Calculations on PtLaSbO6 (P312) (calculated at 300 K) with r²SCAN yield a lattice thermal conductivity κ_L in the a direction of 10 W m⁻¹ K⁻¹, a b-axis lattice thermal conductivity of 10 W m⁻¹ K⁻¹ and a phonon thermal conductivity parallel to c of 6.2 W m⁻¹ K⁻¹.
Calculations on YAG (yttrium aluminium garnet) (Ia-3d) with r²SCAN yield a clamped-ion dielectric permittivity ε(∞) of 3.40, an ε_ionic of 7.71, an index of refraction of 1.84, a birefringence of 0.000, an optical reflectivity at photon energies below E_g of 0.088 and an electronic contribution to the polarizability of 23.0 Å³ per formula unit. When it is measured, the electronic permittivity is 3.5 (garnet) and the refractive index is 1.83 (garnet, single crystal, at 589 nm, synthetic crystal).